Simulation summary

| formula | case | theory | remark | theoretical mean position of the minority-spin In p level in the band gap with respect to the valence band top [eV] | theoretical bottom of the minority-spin In p level in the gap above the valence band edge [eV] | theoretical maximum energy of the minority-spin In p-derived gap states above the VBM [eV] | filling of the minority-spin indium p level in the gap [%] | minority-spin In p gap-level weight on In [%] |
|---|---|---|---|---|---|---|---|---|
| diamond (Fd-3m) with In on 1.56% of the C sites (2.8×10²¹ cm⁻³) | periodic array of neutral dopants, at the undoped r2SCAN lattice, no spin-orbit coupling | r2SCAN | not checked against measurements; the valence band edge is ill-defined | 0.75 | 0.30 | 1.06 | 80 | 27 |